Simulation summary

ScInCdAl (Pmmm) by DFT (PBEsol) => bulk modulus 78 GPa
WRe3S6Te2 (P3m1) by hybrid DFT (HSE06) (remark: doubtful: the run may have ended in a false, metastable or unconverged electronic or spin state) => net magnetic moment 0.00 μB per atom